{"compound": "Nb1 Ni2 Sn2 Y1", "space_group": "Pmn21", "method": "r2SCAN", "conduction-band effective mass [m_0]": 0.74}
{"compound": "HfV2O6", "space_group": "Cm", "method": "r2SCAN+U", "V spin moment magnitude (with SOC) [μ_B]": 0.75}
{"compound": "In1 Li1 Se1 Te1", "space_group": "I212121", "method": "r2SCAN+rVV10", "m*h,a [m_0]": 0.76, "mh* (∥ b) [m_0]": 0.83, "effective mass of holes in the c direction [m_0]": 0.97}
{"compound": "TaWO6", "space_group": "Fm-3m", "method": "r2SCAN", "bulk modulus B0 [GPa]": 229}
{"compound": "Cu1 Rb2 S4 Ta1", "space_group": "Fddd", "method": "r2SCAN+rVV10", "average QTAIM atomic volume of Rb [Å³]": 28.4, "average QTAIM atomic volume of Cu [Å³]": 13.9, "average QTAIM atomic volume of Ta [Å³]": 14.1, "average QTAIM atomic volume of S [Å³]": 33.7}
{"compound": "Fe1 Mn2 S4", "space_group": "Imma", "method": "HSE06", "computed spin-resolved band gap (one channel) [eV]": 2.80}
{"compound": "TaW3Mo4", "space_group": "Pmmm", "method": "r2SCAN", "Im ε_inter at ħω = 3 eV": 24, "Im ε_inter at ħω = 5 eV": 23}
{"compound": "Fr2 Hg3 I8", "space_group": "Cm", "method": "r2SCAN+rVV10", "principal component of the electric field gradient at the francium site [×10²¹ V/m²]": 10.0, "asymmetry parameter of the electric field gradient at Fr": 0.13}
{"compound": "Bi1 La2 Ni4 Sb3", "space_group": "P-4m2", "method": "r2SCAN", "volume [A^3/atom]": 20.7}
{"compound": "Mg1 Rb2 Se2", "space_group": "Ibam", "method": "r2SCAN+rVV10 shifted to the HSE06 gap", "energy at which direct absorption first reaches 1 per micrometre [eV]": 3.64, "computed E_onset − Eg [eV]": 0.40, "energy at which direct absorption first reaches 10 per micrometre [eV]": 4.47, "α at 589 nm (direct transitions only) [per μm]": 0.00, "ideal solar cell efficiency for a 0.5 μm thick absorber with direct absorption only [%]": 0.7}
{"compound": "Ti10AuSn6", "space_group": "P-31m", "method": "r2SCAN", "free-carrier plasma frequency [eV]": 1.88, "rms band velocity at the Fermi level [×10⁵ m/s]": 2.20, "resistivity–mean free path product (ρλ) [×10⁻¹⁶ Ω m²]": 32.8, "lowest plasma frequency ωp [eV]": 1.87, "largest principal value of ωp [eV]": 1.88, "ρλ product along the best axis [×10⁻¹⁶ Ω m²]": 32.1}
{"compound": "Y7Ga2Te2", "space_group": "Imm2", "method": "r2SCAN", "DOS(EF) (with SOC) [per eV per atom]": 0.47}